compound & symmetry & system & theory & density of states within about 0.4 eV of the Fermi level [states/eV per atom] \\
\hline
Sc$_{5}$GeTe$_{5}$ & P$\bar{1}$ & bromine atom occupying a tellurium lattice site (site 3 of 3), on 1 of 15 sublattice sites & HSE06 & 0.288 \\